Q: What does rev-vdW-DF2 give for the reaction Ir(C2H4)2(Cp)* → Ir(C2H4)2* + (Cp)* on Si-terminated IrSi(011) (axes b < a < c) (remark: this method puts whole depositions too far uphill)?
A: The reaction energy (each species adsorbed separately) is -1.25 eV.

Task: estimate the r2SCAN on HSE06 geometries result for Mg on B's site next to Mg on B's site in BN (space group F-43m) (charge -1, spin 1/2, about C2v symmetry, nucleus: B with 4 N at 1.53 to 1.58 Å, 4.05 Å from the atom with the most spin, mean of 2 alike) (remark: in a test radical the isotropic part was over 25% off the all-electron value).
Answer: isotropic ¹¹B hyperfine coupling a -3.65 MHz and axial ¹¹B hyperfine coupling b (A∥ = a + 2b) 1.08 MHz

Q: What does HSE06 ΔSCF on r2SCAN+rVV10 geometries give for an O atom (in BClHO; bonded to H and B; donating an H bond to O) of the adsorbed product of the step O-BCl2* + H2O → O-BCl(OH)* + HCl (earlier: BCl3 binds at O-H and loses Cl as HCl) on am-InGaZnO4 with a surface OH concentration of 6.9 per nm² (0.86 nm⁻² coverage) (remark: not checked against measurements; one small patch, and a learned potential made the glass; the surface is metastable, as it has a lower form; the product may have lower forms)?
A: The core-level O 1s binding-energy shift (relative to O bonded to 2 H in gaseous H2O) is -3.06 eV.

Q: What does DLPNO-CCSD(T)/CBS//B3LYP-D4 plus ωB97M-V/SMD solvation give for the reaction of the F⁻ anion with GeH2(SiH3)–SiH3 (model compound for SiGe) that cleaves the Ge–Si linkage in water (extra explicit H2O: 2, etchant: 1 mol/L, pathway: direct, no adduct) (remark: this method missed its lab check; the change with temperature is unreliable; ωB97M-V's barriers for Ge and SiGe are far above those from measured etch rates)?
A: The log10 of the Eyring rate per bond in s⁻¹ (80 °C, 1 mol/L of etchant) is -13.9.

Task: estimate the ωB97X-D3(BJ) result for the product complex of the gas-phase ligand exchange HfCl4 + In(CH3)3 → Hf(CH3)Cl3 + In(CH3)2Cl (singlet).
Answer: In-Cl distance (bond that the reaction forms) 2.56 Å and In-Cl Mayer bond order (bond that the reaction forms) 0.46

Task: estimate the r2SCAN on r2SCAN+rVV10 geometries result for a surface N atom (bonded to 2 Si, and to Si of the adsorbate; 0.3 Å below the adsorbate-free surface's top heavy atom) beside reacted Si2Cl6 (split into Cl4Si2 (on N and Si) and 2 × Cl (on Si)) on bare β-Si3N4(0001) (coverage 0.67 per nm²) (remark: the surface is metastable, as it has a lower form; other products may be lower).
Answer: Bader charge of N (ground state) -2.24 e and Bader charge of N (with the core hole, counting its charge) -1.70 e

Q: What does HSE06 on r2SCAN geometries give for a Zn atom (bonded to 4 O; 3.03 Å from the defect) at interstitial H (charge -1; as H on metal; nearest metals Zn at 1.6 Å, Zn at 1.7 Å, Ga at 2.7 Å, Zn at 3.0 Å and Ga at 3.5 Å) in gallium zinc oxide (amorphous, 1 Ga per 2 Zn) (remark: such values missed their lab check; a learned potential made the glass; usually not the lowest form at this charge; includes a lasting rearrangement of the glass)?
A: The quadrupole coupling C_Q of ⁶⁷Zn is -23.1 MHz.

Task: estimate the HSE result for substrate-free 1L 2H-MoS2 containing an intralayer Nb interstitial (remark: the same atoms are lower as another defect; such sites, shapes and spins missed their lab check).
Answer: distance from the Nb atom to its nearest neighbour, Mo (charge 0) 2.22 Å, Bader charge of the Nb atom (charge 0) 1.33 e, net spin moment (charge -1) 0.0 μB, distance from the Nb atom to its nearest neighbour, Mo (charge -1) 2.23 Å and Bader charge of the Nb atom (charge -1) 1.35 e

Task: estimate the r2SCAN-D4//rev-vdW-DF2 result for solid Nb(C5H15N2Si)2(NtBu)(NMe2) (C5H15N2Si has SMILES CN(C)[N-][Si](C)(C)C) (molecular solid in P21/c, primitive cell of 4 formula units, assumed to pack like the corresponding tantalum compound) (remark: the same calculation in rev-vdW-DF2 missed its lab check on differences between like compounds).
Answer: static sublimation energy (no vibrations) 111.9 kJ/mol, sublimation enthalpy at 298 K (estimated as the static energy minus 2RT) 106.9 kJ/mol and D4 dispersion part of the static sublimation energy 80.6 kJ/mol

Q: What does r2SCAN ΔSCF on r2SCAN+rVV10 geometries give for an N atom (bonded to 2 C and Hf, and to Ni of the surface) of intact adsorbed HfCp(NMe2)3 on bare, unpassivated NiSi(010) (space group No. 62, Pnma setting, b shortest) (0.44 nm⁻² coverage) (remark: its lab check passed, but had no case like this; the thin slab distorts; the surface is metastable, as it has a lower form)?
A: The core-level N 1s binding energy (from the Fermi level, calibrated to one measured line) is 398.86 eV.

Task: estimate the r2SCAN+rVV10 result for tetragonal (P42/nmc) ZrO2 with Y on 12.5% of the cation sites, Ge on 6.25% of the cation sites and compensating vacancies on 3.12% of the O sites (stress-free, one quasi-random Zr26Y4Ge2O62 cell).
Answer: mean Bader charge of O -1.35 e

Task: estimate the RPBE on rescaled rev-vdW-DF2 geometries result for a single Pt-for-Ti substitution in the top atomic plane of the Si/Ti-terminated C54-TiSi2(131) slab (a < b < c setting) (remark: the same calculation in rev-vdW-DF2 missed its lab check on pure metals).
Answer: substitution energy (Pt taken from solid Pt, Ti returned to solid Ti) -0.84 eV and segregation energy (from the like site 4.6 Å deep, negative if this site is favored) -1.64 eV